{"formula": "monoclinic InGaZnO4", "sg": "P2/m", "case": "gallium self-interstitial, ordered cation distribution, stable (not metastable) configuration for each charge state", "xc": "HSE06", "remark": "the same atoms are lower as another defect; not checked against measurements", "formation enthalpy change ΔHf of the defect (q = +3, EF = E_VBM) at -1.5% hydrostatic volumetric strain [meV]": 390, "formation enthalpy change ΔHf of the defect (q = +3, EF = E_VBM) at +1.5% hydrostatic volumetric strain [meV]": -373, "formation enthalpy change of the defect in charge state +3 with -2% equibiaxial strain in the (001) plane, Fermi energy at the valence-band edge [meV]": -564, "formation enthalpy change of the defect in charge state +3 with +2% equibiaxial strain in the (001) plane, Fermi energy at the valence-band edge [meV]": 529, "ΔEf (q = +3, EF = E_VBM) at -1% strain under uniaxial stress along [100] [meV]": -50, "ΔEf (q = +3, EF = E_VBM) at +1% strain under uniaxial stress along [100] [meV]": 43}
{"formula": "aniline adsorbed on bare In0.5Ga0.5As(110)", "case": "coverage 0.69 per nm², intact", "xc": "ωB97M-V//r²SCAN+rVV10", "remark": "the same calculation in r2SCAN+rVV10 missed its lab check; the alloy is an ordered stand-in", "Ead (negative values indicate attraction to the surface) [eV]": -1.46}
{"formula": "tausonite (SrTiO3)", "case": "fluorine on the oxygen site", "xc": "DD-RSH-CAM + a hydrogenic model with r²SCAN's band mass", "remark": "this method missed its lab check", "(+/0) donor level above the valence band [eV]": 4.27, "(+/0) donor level below the conduction band [eV]": 0.00}
{"formula": "the gas-phase dissociative ionization e⁻ + IrH2F → IrHF + H⁺ + 2 e⁻", "xc": "CCSD(T)//ωB97X-D3(BJ)", "remark": "not checked against measurements; a ground state's spin is unsure", "Eth (thermochemical, 0 K) [eV]": 16.80}
{"formula": "pristine Cu(111)", "case": "reaction Hf(OtBu)4 → Hf(OtBu)3* + OtBu* (Hf(OtBu)4 = tetrakis(tert-butoxo)hafnium) at a full inhibitor layer of acetylacetone (enol) (bound by Hacac → C5H7O2* + ½ H2; 2.7 per nm²), less one molecule per cell,, 1.48 nm² supercell, gas pressure 10 Pa", "xc": "transition-state theory on optB88-vdW//r²SCAN+rVV10", "remark": "not checked against measurements; a product has no bond to the surface, and might desorb; an unconfirmed saddle; includes a rearrangement of the surface; the inhibitors move aside, over an unknown barrier; with estimated vibrations", "log10 of the site-normalised net rate (s⁻¹) at 150 °C, parallel reactions not considered": 3.2, "log10 of the site-normalised net rate (s⁻¹) at 250 °C, parallel reactions not considered": 1.8, "log10 of the site-normalised net rate (s⁻¹) at 350 °C, parallel reactions not considered": 0.7}
{"formula": "TaN(100) (cubic, clean, distorted)", "case": "C atom (in C4F2; bonded to 2 C, and to Ta of the surface) of reacted hexafluorobutadiene (split into C4F2 (on N and Ta) and 4 × F (on Ta)), coverage 0.65 × 10¹⁴ cm⁻²", "xc": "r²SCAN ΔSCF on r²SCAN+rVV10 geometries", "remark": "not checked against measurements; the thin slab distorts; the surface is metastable, as it has a lower form; the slab is probably too thin, so it may be 0.4 eV off; other products may be lower", "core-level C 1s binding-energy shift (relative to C bonded to 2 C and F in gaseous C4F6, after adding the adsorbate-free surface's work function) [eV]": -7.74, "initial-state part of the C 1s shift (relative to C bonded to 2 C and F in gaseous C4F6, after adding the adsorbate-free surface's work function) [eV]": -4.33, "final-state (screening) part of the C 1s shift (relative to C bonded to 2 C and F in gaseous C4F6, after adding the adsorbate-free surface's work function) [eV]": -3.41}
{"formula": "gas-phase dissociative ionization e⁻ + TiCl3(acac) → TiCl2(acac) + Cl⁺ + 2 e⁻", "case": "acac: acetylacetonato", "xc": "PBE0-D3(BJ)//ωB97X-D3(BJ)", "remark": "not checked against measurements", "Eth (thermochemical, 0 K) [eV]": 15.96}
{"formula": "an isolated pair of neutral K and Tl atoms", "case": "lowest electronic state found, positive if the Tl end is positive", "xc": "scalar-relativistic r²SCAN", "μ(R = 0.7 Å) [D]": -2.69, "μ(R = 0.8 Å) [D]": -2.12, "μ(R = 0.9 Å) [D]": -2.38, "μ(R = 1 Å) [D]": -3.14, "μ(R = 1.1 Å) [D]": -4.10, "μ(R = 1.2 Å) [D]": -5.01}
{"formula": "Σ5 (210)[001] symmetric tilt grain boundary in rock-salt MgO", "xc": "r2SCAN", "remark": "from thin grains and few k-points, so it can be tenths of an eV off", "energy of the highest occupied state relative to the bulk valence-band top [eV]": 0.03, "lowest unoccupied state relative to the bulk CB minimum [eV]": -1.40}
{"formula": "C96H54 model of a-C:H at 36 at% H", "case": "one NH3 molecule, at one cell's bottleneck, in a ring of 17 C atoms, centred 1.54 Å from the nearest atom of the undisturbed glass, closest contact H to H 1.67 Å, at the transition state", "xc": "r²SCAN+rVV10", "remark": "the glass is a bond-switching model; for the intact gas, which may also react with the glass", "harmonic vibrational frequency of the guest's highest mode with the glass atoms frozen [cm⁻¹]": 3620, "2nd highest harmonic frequency from the guest-only partial Hessian [cm⁻¹]": 3510, "3rd largest harmonic wavenumber of the guest species with the host immobilized [cm⁻¹]": 3420, "4th highest harmonic frequency of the guest (host atoms fixed) [cm⁻¹]": 1660, "5th highest harmonic frequency of the guest (host atoms fixed) [cm⁻¹]": 1630, "6th highest harmonic frequency of the guest (host atoms fixed) [cm⁻¹]": 1180}
{"formula": "suspended 5-cation-layer-thick membrane cut parallel to the (011) plane of polar orthorhombic HfO2 (Pmn2_1)", "case": "indexed on a 3.4 × 5.1 × 3.8 Å cell, with 2 H2O taken up on each face per 43 Å² cell, faces named by its polarization as cut", "xc": "r²SCAN+rVV10", "remark": "not checked against measurements; the film left that phase as it relaxed, and what it became depends on the search; sensitive to the arrangement of H; the k-mesh can miss a band edge", "ionization potential (IP) on the positive-polarization side [eV]": 6.32, "ionization energy of the negative polar surface [eV]": 5.92, "depth of the conduction band minimum below the vacuum level of the positive polar face [eV]": 1.58, "depth of the conduction band minimum below the vacuum level of the negative polar face [eV]": 1.18, "theoretical Eg (counting any surface states) [eV]": 4.73}
{"formula": "borosilicate glass with a 4:15 molar ratio of boron to silicon (model composition Si30B8O72)", "case": "reaction Si-O + H2O → Si-OH + H-O of one molecule with one Si-O bond, lowest value found among bonds of this type", "xc": "r²SCAN+rVV10", "remark": "this method missed its lab check on reaction energies; the glass is a bond-switching model", "energy of reaction from the separated gas molecule and glass, negative when energetically favored [eV]": -0.83}